Crystal & Symmetry & Case & experiment & Method & Remark & Result \\
\hline
In$_4$B$_3$P$_7$ & R3m & - & - & PET-MAD-S 1.6 (machine-learned potential) & - & volume per atom 19.3 Å³ per atom \\
β-Si3N4 & P63/m & -2.4% biaxial strain in the (0001) plane & unstrained Si3N4 (amorphous): band gap 5.0 eV (stoichiometric) & HSE06@PBE & - & calculated E$_{gap}$ 5.32 eV \\
InAl2N3 & P3m1 & - & - & GW (G0W0@PBE) & - & calculated E$_{gap}$ 2.10 eV \\
KLi2MnO3 & Cmcm & - & - & DFT (r2SCAN) & - & maximum spin magnetic moment on a single atom 3.540 Bohr magnetons \\
TiTaAlC & P63mc & - & - & optB88-vdW & - & calculated E$_{gap}$ 0.00 eV \\
SnSiC2 & R3m & - & - & RPBE+D3 & - & volume per atom 13.3 Å³ per atom \\
CaSrNF & R3m & +0.5% biaxial strain parallel to (0001) & - & DFT-PBEsol & - & a 3.637 angstrom; lattice parameter c 17.72 angstrom; D$_{calc}$ 3.943 g/cm³; mean nearest-neighbour (NN) spacing 2.503 angstrom; shortest bond length from F to its first coordination sphere 2.645 angstrom; maximum distance from F to its first-shell neighbors 2.696 angstrom \\
TaNb3C2N2 & R-3m & +0.8% biaxial strain in the (0001) plane & - & DFT-PBE & - & volume per atom 11.1 Å³ per atom \\
ordered W$_{0.5}$Mo$_{0.5}$O$_3$ & P4cc & +0.75% uniaxial deformation along [001] & - & DFT-PBEsol & - & calculated direct band gap 0.796 eV \\
ZrMoO$_4$F$_2$ & Pmmm & - & - & PET-OMAD-S (machine-learned potential) & - & K$_0$ 141 GPa \\
rock-salt cadmium sulfide & Fm$\bar{3}$m & - & - & PBE+D3+SOC & doubtful: it includes the strain energy of another functional's geometry & total energy per atom referenced to the zinc-blende (B3) structure 86.04 meV atom⁻¹ \\
AlB5N6 & R32 & +2% biaxial strain in the (0001) plane, other dimensions held & - & PBE0@PBE & - & calculated direct band gap 5.787 eV \\
Co3CdN & Pm-3m & - & - & DFT (r2SCAN) & - & net spin moment 0.75 μ_B/atom \\
K$_2$PbZnBr$_6$ & P4/mmm & at 1.5 gigapascals & - & SevenNet-0 (machine-learned potential) & - & volume per atom 34.4 Å³ per atom \\
titanium dioxide & Fm$\bar{3}$m & fixed ZrO$_2$ cell & unstrained TiO2 (anatase, I41/amd): electron mass 1 m_e (single crystal) & DFT-PBEsol & - & electron effective mass m* 0.89 m0 \\
RuIr$_3$Ni$_2$ & P3m1 & - & - & DFT-PBEsol & - & a 2.684 angstrom; lattice parameter c 12.45 angstrom; D$_{calc}$ 17.00 g/cm³; mean nearest-neighbour (NN) spacing 2.547 angstrom \\